First-principles data

DD-r2SCAN + one-dimensional multiphonon theory with HSE06 coupling predicts that the vacancy–Hf complex (V_{Ga}–Hf_{In}) in monoclinic IGZO in P2/m, no. 10 (ordered cation sublattice, on the In site of 6 O neighbours (2.19 Å mean bond length), net spin 0 μB at +2, 1 μB at +1, in metastable states at +2 and +1) (remark: the same atoms are lower as another defect; the spin is unsure; may be a broken-symmetry spin state; the carrier's state changes on the way, so the curve is extrapolated; the carrier changes its orbital on the way; from an extrapolated curve; other routes probably dominate; depends on where the coupling is taken; such values missed their lab check badly, and real capture can be far faster) has a direct nonradiative multiphonon electron capture cross section at room temperature, initial charge state +2 of 4.3e-20 cm².
HISS + one-dimensional multiphonon theory with HSE06 coupling predicts that the H–F complex (Hᵢ–F_{O}) in alpha-quartz silica in P3₂21, no. 154 (net spin moment: 1 μB for charge -1, 0 μB for charge -2) (remark: it has rearranged away from the named sites; one charge is never the lowest (negative U); the pair isn't bound at some charges; one vibration describes it poorly; the repulsion is overstated; such values missed their lab check badly, and real capture can be far faster) has a direct nonradiative multiphonon electron capture cross section at room temperature, initial charge state -1 of 9e-19 cm².
HSE06 + one-dimensional multiphonon theory gives Mg on Hf's site next to interstitial H in HfZrO4 in Pc (net spin 1 μB at charge 0 and 0 μB at charge -1, in a metastable form at charge -1) (remark: one charge is never the lowest (negative U); the host also self-traps holes; from an extrapolated curve; near or past the s-wave limit, so it only shows fast capture; such values missed their lab check badly, and real capture can be far faster) a hole-capture cross section of the -1 charge state at room temperature, direct multiphonon process of 2.7e-13 cm², a hole-capture cross section of the -1 charge state at 150 K, direct multiphonon process of 5.6e-13 cm², a hole-capture cross section of the -1 charge state at 450 K, direct multiphonon process of 1.7e-13 cm², a C_p (300 K, direct multiphonon capture, defect charge q = -1 before capture) of 2e-06 cm³/s and an activation energy of the hole capture cross section near 300 K for charge state -1 of -0.03 eV.
r2SCAN + one-dimensional multiphonon theory with HSE06 coupling gives O on N's site next to a vacancy of N in beta-Si3N4 in P63/m (on the N site with 3 Si neighbours at a mean 1.73 Å and the N site with 3 Si neighbours at a mean 1.74 Å, net spin 0 μB at charge -2 and 1 μB at charge -3) (remark: the repulsion is overstated; such values missed their lab check badly, and real capture can be far faster) a direct nonradiative multiphonon electron capture cross section at room temperature, initial charge state -2 of 3.4e-21 cm².
DD-r2SCAN + one-dimensional multiphonon theory with HSE06 coupling predicts that an Al self-interstitial (Alᵢ) in sapphire (alumina) (net spin moment: 1 μB for charge +2, 0 μB for charge +1) (remark: one charge is never the lowest (negative U); from an extrapolated curve; near or past the s-wave limit, so it only shows fast capture; such values missed their lab check badly, and real capture can be far faster) has a direct nonradiative multiphonon electron capture cross section at room temperature, initial charge state +2 of 6.3e-13 cm².
DD-r2SCAN + one-dimensional multiphonon theory with HSE06 coupling predicts that In on Hf's site next to Nb on Hf's site in monoclinic HfO2 in P21/c (net spin 1 μB at charge -1 and 2 μB at charge -2, in a metastable form at charge -1) (remark: the pair isn't bound at some charges; such values missed their lab check badly, and real capture can be far faster) has a direct nonradiative multiphonon electron capture cross section at room temperature, initial charge state -1 of 4.7e-18 cm².
HSE06 + one-dimensional multiphonon theory gives C on Si's site next to Cl on C's site in 4H-SiC in P63mc (on the hexagonal site of C and the quasi-cubic site of Si, net spin 0 μB at charge +3 and 1 μB at charge +2, in a metastable form at charge +2) (remark: the repulsion is overstated; such values missed their lab check badly, and real capture can be far faster) a hole-capture cross section of the +2 charge state at room temperature, direct multiphonon process of 4.5e-22 cm², a hole-capture cross section of the +2 charge state at 150 K, direct multiphonon process of 1.5e-23 cm², a hole-capture cross section of the +2 charge state at 450 K, direct multiphonon process of 2.7e-21 cm², a C_p (300 K, direct multiphonon capture, defect charge q = +2 before capture) of 4.1e-15 cm³/s and an activation energy of the hole capture cross section near 300 K for charge state +2 of 0.12 eV.
HISS + one-dimensional multiphonon theory with HSE06 coupling gives Co replacing Zn (Co_{Zn}) in zinc oxide (net spin moment: 4 μB for charge +1, 3 μB for charge 0) (remark: other routes probably dominate; depends on where the coupling is taken; such values missed their lab check badly, and real capture can be far faster) a direct nonradiative multiphonon electron capture cross section at room temperature, initial charge state +1 of 1.3e-20 cm².
r2SCAN + one-dimensional multiphonon theory with HSE06 coupling gives Mo replacing Ga (Mo_{Ga}) in gallium arsenide (net spin moment: 2 μB for charge +1, 1 μB for charge 0) (remark: the spin is unsure; other routes probably dominate; such values missed their lab check badly, and real capture can be far faster) a direct nonradiative multiphonon electron capture cross section at room temperature, initial charge state +1 of 1.2e-22 cm².
DD-r2SCAN + one-dimensional multiphonon theory with HSE06 coupling gives an O interstitial defect (Oᵢ) in aluminum nitride (net spin moment: 0 μB for charge 0, 1 μB for charge -1) (remark: one charge is never the lowest (negative U); the carrier changes its orbital on the way; one vibration describes it poorly; from an extrapolated curve; such values missed their lab check badly, and real capture can be far faster) a direct nonradiative multiphonon electron capture cross section at room temperature, initial charge state 0 of 6.9e-22 cm².
HSE06 + one-dimensional multiphonon theory gives Mo replacing Ti (Mo_{Ti}) in antiferrodistortive strontium titanate (net spin moment: 1 μB for charge +1, 2 μB for charge 0) (remark: the carrier changes its orbital on the way; depends on the cell's size; may include a distortion of the host itself; such values missed their lab check badly, and real capture can be far faster) a direct nonradiative multiphonon electron capture cross section at room temperature, initial charge state +1 of 1.1e-14 cm², a direct nonradiative multiphonon electron capture cross section at T = 450 K, initial charge state +1 of 8.9e-15 cm², a direct multiphonon electron capture coefficient at room temperature for the defect in charge state +1 of 1.3e-07 cm³/s and an activation energy of the electron capture cross-section near 300 K, charge state +1 of -0.02 eV.
HSE06 + one-dimensional multiphonon theory gives Au replacing Ge (Au_{Ge}) in rutile germanium dioxide in P4₂/mnm, no. 136 (spin-polarized, total moment 0 μB at charge state +1 and 1 μB at charge state 0, not the lowest-energy structure but a metastable one at charge state 0) (remark: the carrier changes its orbital on the way; from an extrapolated curve; other routes probably dominate; such values missed their lab check badly, and real capture can be far faster) a direct nonradiative multiphonon electron capture cross section at room temperature, initial charge state +1 of 7.7e-16 cm², a direct nonradiative multiphonon electron capture cross section at T = 150 K, initial charge state +1 of 1.3e-15 cm², a direct nonradiative multiphonon electron capture cross section at T = 450 K, initial charge state +1 of 6.5e-16 cm², a direct multiphonon electron capture coefficient at room temperature for the defect in charge state +1 of 1.7e-08 cm³/s and an activation energy of the electron capture cross-section near 300 K, charge state +1 of -0.01 eV.
HSE06 + one-dimensional multiphonon theory gives Mn on Ga's site next to Sn on Ga's site in wurtzite GaN in P63mc (net spin 4 μB at charge +1 and 5 μB at charge 0) (remark: other routes probably dominate; such values missed their lab check badly, and real capture can be far faster) a direct nonradiative multiphonon electron capture cross section at room temperature, initial charge state +1 of 1.8e-19 cm², a direct nonradiative multiphonon electron capture cross section at T = 150 K, initial charge state +1 of 1e-19 cm², a direct nonradiative multiphonon electron capture cross section at T = 450 K, initial charge state +1 of 5.5e-19 cm², a direct multiphonon electron capture coefficient at room temperature for the defect in charge state +1 of 4.8e-12 cm³/s and an activation energy of the electron capture cross-section near 300 K, charge state +1 of 0.05 eV.
DD-r2SCAN + one-dimensional multiphonon theory with HSE06 coupling gives a N antisite on the B site (N_{B}) in cubic boron nitride (spin-polarized, total moment 1 μB at charge state -1 and 0 μB at charge state -2, not the lowest-energy structure but a metastable one at charge state -2) (remark: depends on where the coupling is taken; such values missed their lab check badly, and real capture can be far faster) a direct nonradiative multiphonon electron capture cross section at room temperature, initial charge state -1 of 7e-19 cm².